Simulation summary

Q: What does DFT (PBEsol) give for wurtzite BeTe [No. 186] (-2.25% biaxial strain in the (0001) plane)?
A: The energy difference ΔE with respect to the unstrained lattice is 10.75 meV/atom and the mean in-plane stress σ∥ (positive = tensile) is -3.623 GPa.

Q: What does PET-OMAD-S (machine-learned potential) give for willemite-II N4Si3 [No. 220] (-1% biaxial strain in the (001) plane)?
A: The energy difference ΔE with respect to the unstrained lattice is 2.008 meV/atom and the mean in-plane stress σ∥ (positive = tensile) is -3.359 GPa.

Q: What does DFT (LDA) give for anti-CdCl2-type Cs2O (+1.2% biaxial strain in the (0001) plane)?
A: The energy difference ΔE with respect to the unstrained lattice is 1.002 meV/atom and the mean in-plane stress σ∥ (positive = tensile) is 0.432 GPa.

Q: What does GFN1-xTB (tight binding) give for As2In4PSb [No. 38] (+1.6% uniaxial strain along [010])?
A: The energy difference ΔE with respect to the unstrained lattice is 0.666 meV/atom and the uniaxial stress (+ tensile, − compressive) is 0.461 GPa.

Task: estimate the DFT (LDA) result for orthorhombic tridymite (O2Si) [No. 20] (+2% uniaxial strain along [010], other dimensions held).
Answer: energy difference ΔE with respect to the unstrained lattice 1.409 meV/atom and uniaxial stress (+ tensile, − compressive) 1.737 GPa

Task: estimate the DFT (PBEsol) result for a 2D sheet of GaIn2SSe2 (-1.5% uniaxial strain along a shortest lattice vector).
Answer: energy difference ΔE with respect to the unstrained lattice 1.418 meV/atom and uniaxial stress (tension positive) -0.904 N/m

Q: What does PET-OMat-S (machine-learned potential) give for MnZnS2 [Cm] (+1% biaxial strain in the (010) plane)?
A: The energy difference ΔE with respect to the unstrained lattice is 1.470 meV/atom and the mean in-plane stress σ∥ (positive = tensile) is 1.090 GPa.

Q: What does PBE+D3 give for AlAsB2P2 [No. 156] (+2.4% uniaxial strain along [0001], other dimensions held)?
A: The energy difference ΔE with respect to the unstrained lattice is 7.838 meV/atom and the uniaxial stress (+ tensile, − compressive) is 6.747 GPa.